At the r²SCAN and r²SCAN+rVV10 level, BaAl2Se2S2 (Cccm) shows an electronic permittivity of 4.44, an ionic permittivity of 3.38, a refractive index of 2.11, a birefringence of 0.132, a reflectance below the gap of 0.127 and an electronic polarisability of 24.1 Å³ per formula unit.
At the r²SCAN with spin–orbit coupling level, CB electrons in ordered Sr0.5Ca1.5Si (Pmc21) (remark: The undoped crystal's own electrons and holes change the coefficient by 10 μV/K or more up to 10¹⁹ per cm³ at 900 K, and the second set's often at heavier doping and lower temperature too. Those values hang on the gap, and on giving electrons and holes the same relaxation time. r2SCAN usually makes a gap too narrow. HSE06 gives these bands a gap of 0.81 eV) shows a Seebeck coefficient at 600 K (doping 1e+18 per cm³) of -463 μV/K, a Seebeck coefficient at 600 K (doping 1e+19 per cm³) of -277 μV/K, a Seebeck coefficient at 600 K (doping 1e+20 per cm³) of -132 μV/K and a Seebeck coefficient at 600 K (doping 1e+21 per cm³) of -78 μV/K.